DFT results

compound	symmetry	case	method	result
magnesium sesquicarbide	#58	lead incorporated on the magnesium sublattice, 1 of 16 replaced	DFT (r2SCAN)	cell length a 5.304 Å; b-axis length 6.447 Å; length of lattice vector c 3.796 Å; average nearest-neighbor distance at the 5-coordinate dopant site 2.594 Å; relative change in volume per atom 3.629 %
Ga₄PdSc	#11	mercury incorporated on the gallium sublattice (10-fold site), 1 of 16 replaced	DFT (r2SCAN)	cell length a 4.142 Å; b-axis length 6.654 Å; length of lattice vector c 7.793 Å; average nearest-neighbor distance at the 10-coordinate dopant site 2.943 Å; relative change in volume per atom 1.400 %
W4Mo4Cr	Fmmm	-	DFT (r2SCAN)	cell length a 4.429 Å; b-axis length 9.386 Å; length of lattice vector c 13.29 Å; crystal density 14.07 g/cm³; average nearest-neighbor distance 2.691 Å; shortest interatomic distance d_min 2.687 Å
GeNi₄Sb₃Y₂	#115	arsenic incorporated on the antimony sublattice (4-fold site), 1 of 12 replaced	DFT (r2SCAN)	cell length a 4.270 Å; length of lattice vector c 9.894 Å; average nearest-neighbor distance at the 4-coordinate dopant site 2.329 Å; relative change in volume per atom -1.109 %
In4PAsSb2	I-42m	-	DFT (r2SCAN)	cell length a 6.314 Å; length of lattice vector c 12.48 Å
Al₇Ca₃Mg₂	#12	gallium incorporated on the aluminum sublattice (6-fold site), 1 of 21 replaced	DFT (PBEsol)	cell length a 9.789 Å; b-axis length 5.651 Å; length of lattice vector c 9.695 Å; average nearest-neighbor distance at the 6-coordinate dopant site 2.764 Å; relative change in volume per atom -0.206 %
TaW7	P-4m2	Ti substituting for Ta, 1 in 4	DFT (r2SCAN)	cell length a 5.074 Å; length of lattice vector c 5.064 Å; average nearest-neighbor distance at the 14-coordinate dopant site 2.936 Å; relative change in volume per atom -0.418 %
potassium bisulfide	#160	rubidium incorporated on the potassium sublattice, 1 of 12 replaced	DFT (PBEsol)	cell length a 4.939 Å; length of lattice vector c 9.628 Å; average nearest-neighbor distance at the 3-coordinate dopant site 2.950 Å; relative change in volume per atom 1.213 %
Au₄GeMg₅	#123	-	DFT (r2SCAN)	cell length a 3.245 Å; length of lattice vector c 16.90 Å; crystal density 9.163 g/cm³; average nearest-neighbor distance 2.839 Å; shortest interatomic distance d_min 2.828 Å
AuPd₂Sc₅	#140	-	DFT (r2SCAN)	cell length a 7.248 Å; length of lattice vector c 12.31 Å
CCuNS	#186	palladium incorporated on the copper sublattice, 1 of 8 replaced	DFT (r2SCAN)	cell length a 3.791 Å; length of lattice vector c 10.99 Å; mean separation between the doped site and its nearest neighbour (NN) 2.087 Å; relative change in volume per atom 0.850 %
TaRh2Ni	I4/mmm	-	DFT (r2SCAN)	cell length a 3.905 Å; length of lattice vector c 7.287 Å; crystal density 13.31 g/cm³; average nearest-neighbor distance 2.670 Å; shortest interatomic distance d_min 2.670 Å
Ga₃Mg₃Pd₂Rh	#189	lithium incorporated on the magnesium sublattice, 1 of 9 replaced	DFT (r2SCAN)	cell length a 7.266 Å; length of lattice vector c 3.127 Å; average nearest-neighbor distance at the 13-coordinate dopant site 2.870 Å; relative change in volume per atom -0.751 %
IrRu8	C2/m	-	DFT (r2SCAN)	cell length a 8.898 Å; b-axis length 8.054 Å; length of lattice vector c 3.795 Å; crystal density 13.51 g/cm³; average nearest-neighbor distance 2.671 Å; average nearest-neighbor distance around Ir (CN = 12) 2.692 Å
Al₂Ru	#139	bismuth incorporated on the aluminum sublattice, 1 of 18 replaced	DFT (r2SCAN)	cell length a 3.178 Å; length of lattice vector c 8.436 Å; average nearest-neighbor distance at the 14-coordinate dopant site 2.896 Å; relative change in volume per atom 3.645 %
ZrAgZnSn	Pmmm	Hf substituting for Zr, 1 in 8	DFT (r2SCAN)	cell length a 4.112 Å; b-axis length 4.222 Å; length of lattice vector c 4.386 Å; average nearest-neighbor distance at the 12-coordinate dopant site 2.987 Å; relative change in volume per atom -0.223 %
Hf2Se3Te	Cm	-	r²SCAN+D3(BJ)	cell length a 14.40 Å; b-axis length 3.810 Å; length of lattice vector c 13.18 Å
S₆Sn₃Te₂Zr	#8	phosphorus incorporated on the sulfur sublattice (site 2 of 4), 1 of 12 replaced	DFT (r2SCAN)	cell length a 13.06 Å; b-axis length 8.008 Å; length of lattice vector c 7.337 Å; average nearest-neighbor distance at the 3-coordinate dopant site 2.578 Å; relative change in volume per atom 0.003 %
ordered WS₀.₂₅Te₁.₇₅	#8	antimony incorporated on the tellurium sublattice (site 2 of 7), 1 of 14 replaced	r²SCAN+rVV10	cell length a 28.60 Å; b-axis length 3.500 Å; length of lattice vector c 6.053 Å; average nearest-neighbor distance at the 3-coordinate dopant site 2.771 Å; relative change in volume per atom -0.518 %
Cu₃Rh₃S₈	#166	-	DFT (r2SCAN)	cell length a 6.938 Å; length of lattice vector c 16.91 Å
Ga₂N₇Sc₅	#12	-	hybrid DFT (HSE06)	cell length a 9.931 Å; b-axis length 4.444 Å; length of lattice vector c 6.918 Å; crystal density 5.069 g/cm³; average nearest-neighbor distance 2.149 Å; conventional-cell β 97.31 degrees
TaSn2S2Se4	P3m1	-	r²SCAN+D3(BJ)	cell length a 3.667 Å; length of lattice vector c 18.42 Å
Nb₃Si₂	#127	rhenium incorporated on the silicon sublattice, 1 of 12 replaced	DFT (r2SCAN)	cell length a 6.753 Å; length of lattice vector c 3.523 Å; average nearest-neighbor distance at the 9-coordinate dopant site 2.676 Å; relative change in volume per atom 1.165 %
cubic antiperovskite CFe₃Zn	-	-	DFT (r2SCAN)	cell length a 3.818 Å